Calculated properties

α-cristobalite SiO$_{2}$(101) surface with 4.9 single silanol groups per nm², band of the rock of CH3 bonded to C (the highest in wavenumber of 5 such; 3 modes per cell) at the reacting site after the step O-H* + Hf(OiPr)4 → O-Hf(OiPr)3* + iPrOH, cell covering 1.6 square nanometres
functional: r2SCAN+rVV10
remark: such values missed their lab check in r2SCAN+rVV10; the product may have lower forms
intensity-weighted harmonic frequency ΣI_iω_i/ΣI_i: 1184 1/cm
harmonic freq. (deuterated, H → D): 1010 1/cm

Si(100)-(2×1):H,NH$_{2}$ (one of each per dimer, NH$_{2}$ at the same end of every dimer in a row), band of the Si-N stretch of NH2 bonded to Si (4 modes per cell) at the reacting site before the step N-H* + MoO2Cl2 → N-MoO2Cl* + HCl, cell covering 1.2 square nanometres
functional: GGA-PBEsol
intensity-weighted harmonic frequency ΣI_iω_i/ΣI_i: 800 1/cm

orthorhombic hafnium oxide HfO$_{2}$ [Pca2$_{1}$, no. 29], O-O pair (O$_{i}$–O$_{i}$), charge -4, at a 3-fold site of O, C1 symmetry, local vibrational mode: the only one found about its light atoms
functional: HSE06 at r2SCAN's lattice
remark: its lab check passed, but had no case like this; may lie within the host's longitudinal optical band
ν$_{harm}$: 822 1/cm

β-Si$_{3}$N$_{4}$(0001) (NH$_{2}$: 6.0 nm⁻², NH: 6.0 nm⁻²), band of the wag of NH2 bonded to Si (mixed with the bend of NH bonded to two Si; one mode per cell) at the reacting site after the step Ru(dmbd)(CO)3 → Ru(dmbd)(CO)2* + CO (dmbd = 2,3-dimethylbutadiene), cell covering 1.5 square nanometres
functional: r2SCAN+rVV10
remark: such values missed their lab check in r2SCAN+rVV10; the product may have lower forms; less sure, as it couples to atoms that were held
ν̃_harm: 716 1/cm